First-principles data

Within DFT-PBEsol, intermetallic Sc3Hf2AlRh6 [Immm, #71] is found to have a mean bond length at the Al site for 8-fold coordination of 2.737 Å.